{"compound": "Ru/o-ZrO2/Ru stack in short circuit ((111)-oriented Pca2_1 film, (0001)-oriented metal)", "system": "6 cation planes thick, hcp Ru strained to fit the film, abrupt single-domain model, polarization counted from cubic fluorite, with 1/2 F added for each outermost cation at its top interface, polarized toward the top interface", "method": "LDA on r²SCAN+rVV10 geometries", "remark": "not checked against measurements; the film became distorted at an interface; includes any change in the interface's reconstruction", "energy change from the stoichiometric interface (relative to F2 at 0 K, uncorrected) [eV per F added]": -3.76}
{"compound": "a shorted capacitor of wurtzite AlN (0001) between Pt(111) electrodes", "system": "8 cation planes thick, fcc Pt strained to fit the film, single domain, with 1/3 F added for each outermost cation at its top interface, polarized toward the top interface", "method": "r²SCAN+rVV10", "remark": "not checked against measurements; an electrode reconstructed; an electrode reconstructed in the reference capacitor; includes any change in the interface's reconstruction", "energy change from the stoichiometric interface (relative to F2 at 0 K, uncorrected) [eV per F added]": -1.97}
{"compound": "TiN/o-HfO2/TiN stack in short circuit ((001)-oriented Pca2_1 film, Ti-terminated (111) electrodes)", "system": "8 cation planes thick, rock-salt TiN strained to fit the film, abrupt single-domain model, polarization counted from cubic fluorite, with 1/2 F added for each outermost cation at its top interface, polarized away from the top interface", "method": "PBEsol on r²SCAN+rVV10 geometries", "remark": "not checked against measurements; includes any change in the interface's reconstruction", "energy change from the stoichiometric interface (relative to F2 at 0 K, uncorrected) [eV per F added]": -4.36}